Calculations on Li4CuInSn2 [R-3m] with PBEsol yield a formation energy of -0.26 eV/atom.
With PBEsol, we obtain for Ni1 P1 V1 [F4̄3m] a formation energy of -0.35 eV/atom.